First-principles data

compound  space group  case  method  remark  result
β-trisilicon tetranitride  #176  complex of the H interstitial and B on the Si site, charge -1, spin 1/2, about C1 symmetry, nucleus: B with 4 N at 1.60 to 1.62 Å, part of the defect, 2.94 Å from the atom with the most spin  hybrid DFT (HSE06)  this charge is never the stable one; in a test radical the isotropic part was over 25% off the all-electron value  principal ¹¹B hyperfine coupling constant of smallest magnitude -0.68 MHz; intermediate-magnitude principal value of the ¹¹B hyperfine tensor -1.16 MHz; ¹¹B principal hyperfine component Azz (largest in magnitude) 1.67 MHz; core spin-polarisation contribution to the ¹¹B Fermi contact term 0.07 MHz
surface reaction SiClCH3* → SiCH3* + Cl* on the Si-terminated MnP-type RhSi(011) surface (axes b < a < c)  -  -  rev-vdW-DF2  this method missed its lab check  activation energy from the adsorbed reactant 0.24 eV
4H-carborundum  -  complex of the H interstitial and Al on the Si site, 4H polytype, charge 0, Cs symmetry, local vibrational mode: the 2nd highest of 4, a bend or wag of H across its bond to C  HSE06 at r²SCAN's lattice  -  ω_harm 1347 1/cm
α-quartz SiO2  P3221  Ge migration by the interstitial mechanism, path: the lowest for long-range travel along one line, charge +2  DD-r²SCAN  not checked against measurements  lowest eigenvalue of the saddle-point elastic dipole tensor relative to the orientation-averaged ground state (positive for lattice expansion) -3.7 eV; second-largest eigenvalue of the migration dipole tensor P_sad − ⟨Pgs⟩, ground state averaged over its orientations, positive sign for dilation -0.4 eV; maximum eigenvalue of the elastic dipole difference P_saddle − ⟨Pgs⟩, with ⟨ ⟩ the average over orientations (positive = expansive) 2.7 eV
amorphous In-Ga mixed oxide with a molar In-to-Ga ratio of 2:1  -  O atom (bonded to 3 In at 2.05 to 2.14 Å), non-defective cell, melt-quench realization 2  r²SCAN with semicore states  such values missed their lab check; a learned potential made the glass  ¹⁷O NMR quadrupolar coupling parameter C_Q 2.32 MHz
Si0.5Ge0.5(100)(2×1) surface with one hydrogen atom bonded to each end of every dimer  -  O atom (in O3Ru; bonded to Ru; one of 2 alike) of reacted RuO4 (split into O3Ru (on Ge and Si) and O (on Si)), areal coverage of 0.82 per square nanometer  r²SCAN ΔSCF on r²SCAN+rVV10 geometries  not checked against measurements; one random arrangement of the alloy; other products may be lower  O 1s BE shift, initial-state part (reference: O bonded to Ru in gas-phase RuO4) -1.26 eV
breaking of the Nb-O bond in a cluster model of Nb2O5, NbO(OH)2-ONbO(OH)2, on reaction with OH⁻ in the aqueous phase  -  hydrolysis reaction, 3 additional explicit waters, etchant concentration 1 mol/L  r²SCAN-D4/SMD//B3LYP-D4  this method missed its lab check; includes the metal's uptake of water; the metal may hold too few waters; forms with a further bridge, which can be much lower, were left out  G_rel of the reactant complex (RC) at 25 °C, with the infinitely separated reactants set to zero -81.9 kJ/mol; ΔG‡ (Nb–O cleavage, 25 °C, vs. separated reactants) -30.4 kJ/mol; ΔG of the product complex vs. separated reactants (25 °C) -35.2 kJ/mol
low-density a-InGaZnO4 (ρ = 5.24 g/cm³)  -  Zn atom (bonded to 4 O; 2.74 Å from the defect) at an O vacancy holding two H (charge 0; as two H on metals; the missing O was bonded to 1 In, 1 Ga and 1 Zn; nearest metals Ga at 1.7 Å, Zn at 1.8 Å, In at 2.7 Å, Zn at 2.8 Å and In at 3.5 Å)  DFT (r2SCAN)  not checked against measurements; a learned potential made the glass; with the core hole its sign may differ  Zn 1s XPS binding energy shift (initial-state approximation) referenced to the mean of all Zn sites in the defect-free film 0.14 eV; initial-state Zn 1s core-level binding energy shift relative to the same atom in the defect-free structure -0.26 eV